Computed values

| Formula | Symmetry | Functional | Remark | E_form [eV atom⁻¹] | observed |
|---|---|---|---|---|---|
| GaAlNP | P-4m2 | r²SCAN | - | -0.60 | - |
| alpha-GeSe | - | r²SCAN | doubtful: it includes the strain energy of another functional's geometry | -0.20 | formation enthalpy -50.3 kJ/mol (298.15 K) |
| Cu6SnGe | P-6m2 | PBEsol | - | -0.01 | - |
| Ag2Ga3Al3 | R32 | LDA | - | 0.03 | - |
| AgCuZnPbTe4 | I-4 | AM05 | doubtful: it includes the strain energy of another functional's geometry | -0.13 | - |
| Si3GeO8 | R-3 | PBEsol | - | -2.21 | - |
| CsVN2 | Fd-3m | r²SCAN | - | -0.97 | - |
| Ga2Al2As3Sb | Fmm2 | WC | - | -0.32 | - |
| LiScSe2 | P-3m1 | r²SCAN | - | -1.84 | - |
| Cd3Ga2 | P-3m1 | MS-B86bl | - | 0.11 | - |
| ScAu2Sb | P4/mmm | rev-vdW-DF2 | doubtful: it includes the strain energy of another functional's geometry | -0.52 | - |
| Ga7P5Sb2 | R3m | LDA | doubtful: it includes the strain energy of another functional's geometry | -0.28 | - |
| Cs2Hg3Sn2S8 | P-1 | MACE-MPA-0 (machine-learned potential) | - | -0.54 | - |
| MnCo2Pb | Fm-3m | r²SCAN | - | 0.18 | - |
| SnGe8C | R3m | LDA | - | 0.33 | - |
| Rb2CuBi | Cmcm | PBEsol | - | -0.17 | - |